Computed values

Within r2SCAN+rVV10, the etch step *RuF4 + *F → RuF5(g) (the Ru is an adatom, and takes F from the terrace) on Ru(0001) with its terrace covered by 8.9 F per nm² (1.01 nm² cell) is found to have a Bader charge of the reacting F atom at the transition state of -0.64 e.

The ligand transfer F* + AlCl(CH3)2 → Cl* + AlF(CH3)2, which hands Cl to a top Hf atom (originally bonded to 6 F) on non-crystalline HfF4 (1.39 nm² cell) was studied in r2SCAN+rVV10 (remark: one site of one small amorphous model), where its Bader charge of the reacting F atom at the transition state equals -0.71 e, its Bader charge of the reacting Hf atom at the transition state equals 2.83 e, its Bader charge of the reacting Al atom at the transition state equals 2.39 e and its Bader charge of the reacting Cl atom at the transition state equals -0.62 e.

Within r2SCAN+rVV10, the etch step *NbO + *F → NbOF(g) (the Nb is an adatom, and takes F from the terrace) on Nb(110) with its terrace covered by 7.3 F per nm² (1.23 nm² cell) is found to have a Bader charge of the reacting F atom at the transition state of -0.79 e.

Within r2SCAN+rVV10, the etch step *MoOF + *F → MoOF2(g) (the Mo is an adatom, and takes F from the terrace) on Mo(110) with its terrace covered by 3.6 F per nm² (1.12 nm² cell) is found to have a Bader charge of the reacting F atom at the transition state of -0.72 e.

Within r2SCAN+rVV10, the reaction WF6 → WF5* + F* (dissociative adsorption) on bare W(110) facet (1.13 nm² cell) is found to have a Bader charge of the reacting F atom at the transition state of -0.72 e.

Within r2SCAN+rVV10, the ligand transfer F* + HCl → Cl* + HF, which hands Cl to a top La atom (originally bonded to 9 F) on LaF3 (0001) (1.33 nm² cell) is found to have a Bader charge of the reacting F atom at the transition state of -0.77 e, a Bader charge of the reacting H atom at the transition state of 0.63 e and a Bader charge of the reacting Cl atom at the transition state of -0.68 e.

The ligand transfer F* + SiHCl(CH3)2 → Cl* + SiHF(CH3)2, which hands Cl to a top Mg atom (originally bonded to 5 F) on MgF2 (110) (1.58 nm² cell) was studied in r2SCAN+rVV10, where its Bader charge of the reacting F atom at the transition state equals -0.90 e, its Bader charge of the reacting Si atom at the transition state equals 2.90 e and its Bader charge of the reacting Cl atom at the transition state equals -0.79 e.

Within r2SCAN+rVV10, the etch step *PtF2 + *F → PtF3(g) (the Pt is an adatom, and takes F from the terrace) on Pt(111) with its terrace covered by 0.9 F per nm² (1.07 nm² cell) (remark: its electronic state is in doubt) is found to have a Bader charge of the reacting F atom at the transition state of -0.61 e.

Within r2SCAN+rVV10, the ligand transfer F* + HCl → Cl* + HF, which hands Cl to a top Ga atom (originally bonded to 3 F and 2 O) on β-Ga2O3(010) slab with a fluorinated surface holding 11.6 F per nm² (1.37 nm² cell) (remark: the saddle covers only a later part of the step; the saddle may be that of another motion; the surface is metastable, as it has a lower form) is found to have a Bader charge of the reacting F atom at the transition state of -0.72 e, a Bader charge of the reacting H atom at the transition state of 0.75 e and a Bader charge of the reacting Cl atom at the transition state of -0.57 e.

The reaction Mo(CO)6 → Mo(CO)5* + CO on a-SiO2 with 4.1 F/nm² (1.45 nm² cell) was studied in r2SCAN+rVV10 (remark: one patch of a glass that a learned potential made; the saddle may be that of another motion; the slab has a lower form), where its Bader charge of the reacting F atom at the transition state equals -0.87 e, its Bader charge of the reacting Mo atom at the transition state equals 1.41 e and its Bader charge of the reacting C atom at the transition state equals 1.19 e.

The ligand transfer F* + Al(CH3)3 → CH3* + AlF(CH3)2, which hands CH3 to a top Al atom (originally bonded to 2 O and 2 F) on fluorinated alpha-Al2O3(0001), 10.2 F/nm² (1.37 nm² cell) was studied in r2SCAN+rVV10 (remark: the saddle may be that of another motion; the starting site has a lower form), where its Bader charge of the reacting F atom at the transition state equals -0.93 e and its Bader charge of the reacting C atom at the transition state equals -0.75 e.

The ligand transfer F* + HCl → Cl* + HF, which hands Cl to a top Li atom (originally bonded to 5 F) on LiF (100) (1.18 nm² cell) was studied in r2SCAN+rVV10, where its Bader charge of the reacting F atom at the transition state equals -0.80 e, its Bader charge of the reacting H atom at the transition state equals 0.67 e and its Bader charge of the reacting Cl atom at the transition state equals -0.79 e.